Computed values

SiH3(NMe2) adsorbed on Ir(111), with a quarter layer of O in fcc hollows (2×2), coverage 0.98 per nm², reacted: split into SiC2H7N (on Ir and O), H (on Ir) and OH (with O from the surface, unbound), 2 Si-H bonds opened / rev-vdW-DF2 (remark: not checked against measurements; other products may be lower) / reactive adsorption energy from the gas (negative if exothermic): -4.12 eV
ZnEt2 adsorbed on bare GaN(10-10), coverage 0.55 per nm², reacted: split into ZnC2H5 (on N) and C2H5 (on Ga), 1 Zn-C bond opened / RPBE-D3//r2SCAN+rVV10 (remark: not checked against measurements; other products may be lower) / reactive adsorption energy from the gas (negative if exothermic): -2.55 eV